compound	symmetry	method	400–700 nm absorption cross section per volume of a sphere in water in the small-particle limit [μm²/μm³]	700–1350 nm absorption cross section per volume of a sphere in water in the small-particle limit [μm²/μm³]
Mg-Pd-Au compound MgPd5Au6	Cmmm, orthorhombic	r²SCAN	20	5.3
ThPa2O6	P-3m1	r²SCAN	6.0	19
Y-In compound YIn2	Imma, orthorhombic	r²SCAN	12	6.0
Ba-Cu-Au compound Ba3Cu2Au4	C2/m, monoclinic	r²SCAN	24	9.8
SmCoGe2	Cmcm	r²SCAN	15	8.3
PdCu2Au9	P4/mmm	r²SCAN	27	3.1
Ba-Ca-Pd-In compound BaCaPd4In2	P-6m2, hexagonal	r²SCAN	31	6.3
Hf2ZrTiN4	P2/m	r²SCAN	59	1.5
praseodymium tungsten carbide (Pr2WC2)	P4_2/mnm, tetragonal	r²SCAN	16	5.9
praseodymium rhodium boride (PrRh3B2)	P6/mmm, hexagonal	r²SCAN	17	4.1
palladium gallium phosphide (Pd6Ga2P)	P-62m, hexagonal	r²SCAN	17	7.1
Au2HfAl	Fm-3m	r²SCAN	17	5.5
Mo5Ge3C	P6_3/mcm, hexagonal	r²SCAN	13	4.4
calcium silver germanide (Ca3Ag2Ge4)	C2/m, monoclinic	r²SCAN	16	6.9
La2Ru2Ge2C	C2/m, monoclinic	r²SCAN	13	6.2
Ti-Ta-Mn compound Ti3Ta2Mn3	Immm, orthorhombic	r²SCAN	13	5.6
Ca-Rh-Ga compound Ca2Rh3Ga5	Ibam, orthorhombic	r²SCAN	20	6.1
V-Co-Ni-Zn compound VCoNiZn	F-43m, cubic	r²SCAN	7.5	2.4
thallium platinum iodide (Tl2PtI5)	Fmmm, orthorhombic	r2SCAN+rVV10	6.5	9.1
Ti-Ta-Mn compound TiTa3Mn2	P4/mmm, tetragonal	r²SCAN	9.7	3.5
zirconium titanium nitride (Zr4TiN5)	I4/m, tetragonal	r²SCAN	60	1.2
Mg3IrIn3	P63/mmc	r²SCAN	13	4.1
Ta2SnB	P63/mmc	r²SCAN	13	6.2
strontium rhodium arsenide (Sr2RhAs2)	C2/m, monoclinic	r2SCAN+rVV10	22	9.2